DFT results

* Ac1 Ir1 O6 Ra2 [C2/m, no. 12]: r2SCAN avg. spin mag. moment per Ir (own + induced) 1.98 μB
* Bi1 Co1 O6 Os1 [P312, no. 149]: r2SCAN avg. spin mag. moment per Os (own + induced) 1.98 μB
* cubic perovskite strontium ferrate(IV): r2SCAN avg. spin mag. moment per Fe (own + induced) 3.93 μB
* La5 Mn1 O16 Os3 [P-1, no. 2]: r2SCAN avg. spin mag. moment per Mn (own + induced) 4.73 μB
* Cu1 Hg1 O4 Pd1 [Imma, no. 74]: r2SCAN+U avg. spin mag. moment per Cu (own + induced) 1 μB
* Cr2 Cs1 O8 Ti1 [C2/m, no. 12]: r2SCAN avg. spin mag. moment per Cr (own + induced) 0.50 μB
* Ir1 La2 O5 [I4/m, no. 87]: r2SCAN avg. spin mag. moment per Ir (own + induced) 2.56 μB
* Sc1 Ti1 Zn2 [P4/mmm, no. 123]: r2SCAN avg. spin mag. moment per Ti (own + induced) 1.08 μB